Simulation summary

MgHg3ZnTe5 (space group R3m), at 6 GPa by r2SCAN meta-GGA => cell volume per atom 30.2 Å3/atom